Na2PbGeTeSe3 [Cm] was studied in PET-MAD-S 1.6 (machine-learned potential), where its energy of formation equals -0.77 eV/atom. Within MACE-MPA-0 (machine-learned potential), MoZn4 [Im-3m, #229] is found to have an energy of formation of 0.53 eV/atom. Within optB88-vdW, PdAuZn [I4mm, #107] is found to have an energy of formation of -0.33 eV/atom. Within DFT-HSE06, La2InTe [Cmcm, #63] is found to have an energy of formation of -1.25 eV/atom.